C vacancy near the interface of SiO2 on 4H-SiC(11-20), 3.8 Å into the 4H-SiC from interface 2, at a site bonded to 4 Si by HISS (remark: one site in one model; shallow levels aren't counted; includes a wider rearrangement of the stack; the carrier is trapped on other atoms nearby) -> most stable defect charge state at the valence-band edge of 4H-SiC 2 e, stable charge state for E_F at the 4H-SiC conduction band minimum -2 e